Task: estimate the r²SCAN+rVV10 result for Ca3 O7 Os1 Zr1 in I4mm (remark: doubtful: it includes the strain energy of another functional's geometry).
Answer: formation energy -2.7 eV per atom

Task: estimate the SevenNet-l3i5 (machine-learned potential) result for Mg2SnSiO6 in Cm.
Answer: lowest optical phonon at the zone centre (negative if imaginary) 63.72 cm⁻¹

Q: What does r²SCAN give for Ni1 Ru1 Si2 in P2₁ (-2% uniaxial strain along [010])?
A: The energy relative to the unstrained cell is 3.710 meV/atom and the uniaxial stress, positive in tension is -5.006 GPa.

Task: estimate the r²SCAN result for Pb3In2O6 in I4/mmm.
Answer: electron effective mass 0.49 electron masses

Task: estimate the HSE06@PBE result for alpha-NaOH (-3% uniaxial strain along [010]).
Answer: calculated band gap 4.7 eV

Q: What does GGA-PBE give for Ti6IrPd in P-6m2?
A: The formation energy is -0.3 eV per atom.

Task: estimate the GGA-PBEsol result for Co9 Nb1 Ti1 V1 in P4mm (remark: doubtful: it includes the strain energy of another functional's geometry).
Answer: formation energy -0.2 eV per atom

Q: What does MACE-MPA-0 (machine-learned potential) give for C1 Ta4 in Pm-3m?
A: The formation energy is -0.1 eV per atom.

Q: What does MACE-MPA-0 (machine-learned potential) give for CrMo7N8 in P3m1 (remark: doubtful)?
A: The formation energy is -0.4 eV per atom.

Task: estimate the GW (G0W0 from PBE) result for ordered Cd₀.₅Zn₀.₅O in P3m1 (+2.25% biaxial strain in the (0001) plane).
Answer: calculated band gap 0.5 eV

Q: What does GGA-PBEsol give for Sn2STe in Cm?
A: The density is 6.075 g/cm³, the mean distance to the nearest neighbour is 2.909 Å, the lattice constant a is 7.389 Å, the lattice constant b is 4.265 Å, the lattice constant c is 7.316 Å and the β of the conventional cell is 109.7 °.

Q: What does PET-OMat-S (machine-learned potential) give for ordered Hf₀.₅Ti₀.₅O₂ in Cm (+1% uniaxial strain along [010])?
A: The volume is 14 Å³ per atom.

Q: What does GGA-PBEsol give for Zn3SeTe2 in P-3m1?
A: The bulk modulus is 70 GPa.

Q: What does PBE+D3(BJ) give for Mo1 S8 V1 W2 in P3m1 (at 1 GPa)?
A: The lattice constant a is 3.141 Å, the lattice constant c is 23.63 Å, the density is 6.340 g/cm³ and the mean distance to the nearest neighbour is 2.386 Å.

Q: What does GGA-PBEsol give for ordered ZrGe₀.₅Si₀.₅O₄ in I-4?
A: The volume is 10 Å³ per atom.

Task: estimate the PET-OMat-S (machine-learned potential) result for ordered Sn₀.₇₅Ge₀.₂₅O₂ in C2/m.
Answer: volume 12 Å³ per atom

Task: estimate the GGA-PBEsol result for Re1 Ta2 W1 Zr2 in C2/m.
Answer: density of states within about 0.2 eV of the Fermi level 0.613 states/eV per atom, shear modulus (Hill average) 77.99 GPa and Young's modulus (Hill average) 207.6 GPa

Task: estimate the rev-vdW-DF2 result for ordered WS₀.₇₅Se₀.₅Te₀.₇₅ in Pm.
Answer: volume 23 Å³ per atom

Task: estimate the GGA-PBEsol result for Rb1 S2 Se2 Tl1 Yb2 in R3m (-3.6% biaxial strain in the (0001) plane).
Answer: lattice constant a 3.895 Å, lattice constant c 46.13 Å, density 7.053 g/cm³, mean distance to the nearest neighbour 2.833 Å, shortest distance from Tl to its first shell of neighbours 3.084 Å and longest distance from Tl to its first shell of neighbours 3.132 Å

Q: What does GGA-PBE give for ordered PbHf₀.₅Ti₀.₅O₃ in P4/mmm?
A: The lattice constant a is 4.090 Å, the lattice constant c is 8.083 Å, the density is 9.049 g/cm³ and the mean distance to the nearest neighbour is 2.160 Å.

Q: What does MACE-MPA-0 (machine-learned potential) give for C2 Ga1 Nb1 in R3m?
A: The bulk modulus is 102 GPa.

Task: estimate the GGA-PBEsol result for Hf1 O8 Sn1 Ti2 in P2.
Answer: bulk modulus 184 GPa

Task: estimate the PET-OMAD-S (machine-learned potential) result for Ag1 La1 O2 in R-3m (at 2.5 GPa).
Answer: volume 18 Å³ per atom

Task: estimate the GGA-PBEsol result for Al1 N4 Sc2 Y1 in I-4m2 (-1.5% biaxial strain in the (001) plane).
Answer: energy relative to the unstrained cell 7.150 meV/atom and mean in-plane stress, positive in tension -6.702 GPa

Task: estimate the GFN1-xTB (tight binding) result for Co2 Ni2 Ru1 Si10 in R3m (at 3 GPa).
Answer: volume 14 Å³ per atom

Task: estimate the revPBE result for ordered Cd₀.₅Zn₀.₅SnO₃ in R3.
Answer: calculated band gap 0.9 eV

Task: estimate the GGA-PBE result for CrNbCN in R3m (+4.5% shear strain between [11-20] and [1-100]) (remark: doubtful).
Answer: mean Fermi velocity 3.732 10⁵ m/s and spin polarisation near the Fermi level -15.60 %

Q: What does DFT-LDA give for NiAs-type SnCu in P63/mmc (at 3 GPa)?
A: The density of states within about 0.2 eV of the Fermi level is 0.321 states/eV per atom and the mean Fermi velocity is 11.68 10⁵ m/s.

Task: estimate the GGA-PBEsol result for ordered SrI₀.₂₅Br₁.₇₅ in Cm.
Answer: electron effective mass 0.33 electron masses

Q: What does PBE+D3(BJ) give for ordered AlTe₀.₂₅Se₀.₅S₀.₂₅ in P3m1 (remark: without LO-TO splitting)?
A: The highest zone-center phonon is 461 cm⁻¹.

Q: What does GGA-PBEsol give for Ir1 Na4 O6 Ru1 in C2 (at 4 GPa)?
A: The longest distance from Ir to its first shell of neighbours is 2.042 Å and the change in volume is -3.561 %.

Task: estimate the GGA-PBE result for B1 LaAs (-1.5% biaxial strain in the (110) plane).
Answer: energy relative to the unstrained cell 5.757 meV/atom and mean in-plane stress, positive in tension -2.015 GPa